DFT results

compound	system	theory	remark	I–Si distance to the 4 nearest Si neighbors [angstrom]	I–Si stretching force constant for the 4 nearest Si neighbors [eV/Å²]
diamond cubic silicon	I<sub>Si</sub>, in the q = +1 charge state	PBEsol	rough, as its electronic state depends on the k-points	2.80	1.1